We ran r2SCAN on the monoclinic Y₈Al₃AsO₁₉ (201̄) surface [P2₁] (remark: perhaps lowered by a distortion) and found that its surface energy is 1.2 J m⁻². We ran RPBE on the cubic Ni₃InN (111) surface [Pm3̄m] (slab: large) and found that its H adsorption energy (RPBE) is -1.15 eV. When the orthorhombic Y₂BiScS₆ (011) surface [Ibca] is calculated with r2SCAN, the surface energy is 0.6 J m⁻². When rhombohedral Sc₂ZrRe₃Os₂ [R3̄m] is calculated with r2SCAN, the volume per atom is 17 Å³/atom. We ran PBEsol on TiNi6Pt4ZnAl8 [I-4] and found that its net magnetic moment μ is 0.0 μB per atom. We ran r2SCAN on the trigonal Na₁₅LiRh₈F₄₈ (0001) surface [P3] and found that its surface energy is 0.3 J m⁻². We ran r2SCAN on the triclinic Sc₂Si₂O₇ (010) surface [P1̄] and found that its surface energy is 0.9 J m⁻². When tetragonal NaGaSi [P4/nmm] is calculated with r2SCAN, the heat of formation is -0.1 eV/atom. We ran r2SCAN on rhombohedral InCrO₃ [R3̄] and found that its net magnetic moment μ is 0.0 μB per atom. We ran r²SCAN+U on triclinic La₁₉Ni₁₁O₄₀ [P1] (element: O) and found that its surface oxygen vacancy formation energy is 2.88 eV. We ran r2SCAN on the orthorhombic La₁₁Al₁₂O₃₅ (100) surface [Amm2] and found that its surface energy is 1.4 J m⁻². We ran r²SCAN+U on monoclinic SrCu₇W₈O₃₂ [C2] (remark: the magnetic order is undecided) and found that its max. atomic moment is 0.76 μ_B, its net magnetization is 0.02 T and its ferromagnetic stabilization energy relative to the lowest competing magnetic order is -4 meV per magnetic atom.